{"compound": "Ge8SSe3Te4", "space_group": "Pm", "system": "+0.8% uniaxial strain along [010]", "method": "rev-vdW-DF2", "effective mass of electrons [mₑ]": 0.25}
{"compound": "WMoS3Se", "space_group": "Cm, No. 8", "method": "r2SCAN+rVV10", "remark": "doubtful: it includes the strain energy of another functional's geometry", "heat of formation [eV per atom]": -0.9}
{"compound": "Tl3TaSe4", "space_group": "I-43m, No. 217", "method": "DFT (PBE)", "ρ [g/cm³]": 7.026, "mean NN distance [Å]": 2.746, "cell length a [Å]": 8.065, "average of the 4 shortest interatomic distances from the Ta site [Å]": 2.418}
{"compound": "Zr2WVO8", "space_group": "Cmmm, No. 65", "method": "r2SCAN meta-GGA", "ρ [g/cm³]": 6.265, "mean NN distance [Å]": 1.977, "cell length a [Å]": 6.721, "lattice parameter b [Å]": 6.797, "lattice parameter c [Å]": 6.327, "average of the 6 shortest interatomic distances from the Zr site [Å]": 2.098}
{"compound": "Ge2SnSiO8", "space_group": "Immm, No. 71", "system": "-2.4% biaxial strain in (010), no Poisson relaxation", "method": "DFT (PBEsol)", "remark": "doubtful", "strain energy [meV/atom]": 25.05}
{"compound": "SnGeO4", "space_group": "Cmmm", "system": "-3% uniaxial strain along [001]", "method": "DFT (PBEsol)", "cell volume per atom [Å³ per atom]": 11}
{"compound": "ordered W0.25Mo0.75S2", "space_group": "Pmm2, No. 25", "system": "+2% equibiaxial strain in (010)", "method": "GFN1-xTB (tight binding)", "remark": "doubtful: it relaxed to a cell whose proportions differ from the given one's by over 8%", "cell volume per atom [Å³ per atom]": 18}
{"compound": "AgYO2", "space_group": "P63/mmc, No. 194", "method": "HSEsol", "computed bandgap [eV]": 3.9}